Simulation summary

DFT (r2SCAN) predicts that monoclinic Zn2Sr5 (C2/c) has a volume dependence of the magnetic moment, ∂ln m/∂ln V of -1.17 and a K of 16.5 GPa.
DFT (r2SCAN) gives tetragonal Pt4PdTi5 (P4/mmm) a volume dependence of the magnetic moment, ∂ln m/∂ln V of 0.79 and a K of 199 GPa.
DFT (r2SCAN) gives tetragonal Ru5VZr4 (P4/mmm) a volume dependence of the magnetic moment, ∂ln m/∂ln V of 1.84 and a K of 198 GPa.
DFT (r2SCAN) gives tetragonal Co5Ti4Y (P4/mmm) a volume dependence of the magnetic moment, ∂ln m/∂ln V of 1.84 and a K of 138 GPa.
DFT (r2SCAN) predicts that Y12MgCo6 (Im-3) has a volume dependence of the magnetic moment, ∂ln m/∂ln V of 3.50 and a K of 43.9 GPa.
DFT (r2SCAN) predicts that tetragonal IrRh4Ti5 (P4/mmm) has a volume dependence of the magnetic moment, ∂ln m/∂ln V of 3.65 and a K of 204 GPa.
DFT (r2SCAN) gives rhombohedral Mn3CrNb2 (R-3m) a volume dependence of the magnetic moment, ∂ln m/∂ln V of 2.74 and a K of 131 GPa.
r2SCAN+U gives triclinic MgMn5TiP6O24 (P1) a volume dependence of the magnetic moment, ∂ln m/∂ln V of 0.09 and a K of 96.6 GPa.
DFT (r2SCAN) gives tetragonal BiPd6Cr (P4/mmm) a volume dependence of the magnetic moment, ∂ln m/∂ln V of 0.50 and a K of 154 GPa.
DFT (r2SCAN) gives hexagonal Rh3CeB2 (P6/mmm) a volume dependence of the magnetic moment, ∂ln m/∂ln V of 0.81 and a K of 220 GPa.
DFT (r2SCAN) gives WCrB2 (I41md) a volume dependence of the magnetic moment, ∂ln m/∂ln V of 6.55 and a K of 284 GPa.
r2SCAN+U gives trigonal Nb2CrBa3O9 (P-3m1) a volume dependence of the magnetic moment, ∂ln m/∂ln V of 0.46 and a K of 173 GPa.
DFT (r2SCAN) predicts that orthorhombic HfSc3 (Imm2) has a volume dependence of the magnetic moment, ∂ln m/∂ln V of 0.74 and a K of 67.5 GPa.
DFT (r2SCAN) gives hexagonal MnVP (P-62m) a volume dependence of the magnetic moment, ∂ln m/∂ln V of 2.58 and a K of 162 GPa.
DFT (r2SCAN) predicts that tetragonal Ga4CuTi5 (P4/mmm) has a volume dependence of the magnetic moment, ∂ln m/∂ln V of 1.90 and a K of 128 GPa.
DFT (r2SCAN) predicts that monoclinic MnSiB (P21/m) has a volume dependence of the magnetic moment, ∂ln m/∂ln V of 12.8 and a K of 210 GPa.
DFT (r2SCAN) predicts that tetragonal PdFeOTe (P4/nmm) has a volume dependence of the magnetic moment, ∂ln m/∂ln V of 0.02 and a K of 81.5 GPa.
DFT (r2SCAN) gives hexagonal CuCo3LaC (P6/mmm) a volume dependence of the magnetic moment, ∂ln m/∂ln V of 4.52 and a K of 151 GPa.
DFT (r2SCAN) predicts that Ba5InGe2 (I4/mcm) has a volume dependence of the magnetic moment, ∂ln m/∂ln V of 0.88 and a K of 22.7 GPa.
DFT (r2SCAN) gives monoclinic V2CoS4 (C2/m) a volume dependence of the magnetic moment, ∂ln m/∂ln V of 0.81 and a K of 79.6 GPa.
DFT (r2SCAN) gives hexagonal AlCoHf (P-62m) a volume dependence of the magnetic moment, ∂ln m/∂ln V of 2.99 and a K of 148 GPa.
DFT (r2SCAN) predicts that Sc2Co3Rh (P63/mmc) has a volume dependence of the magnetic moment, ∂ln m/∂ln V of 1.20 and a K of 146 GPa.
DFT (r2SCAN) predicts that tetragonal Al2SbO6 (P42/mnm) has a volume dependence of the magnetic moment, ∂ln m/∂ln V of 0.47 and a K of 218 GPa.
DFT (r2SCAN) gives orthorhombic Co5WTi6 (Immm) a volume dependence of the magnetic moment, ∂ln m/∂ln V of 2.47 and a K of 161 GPa.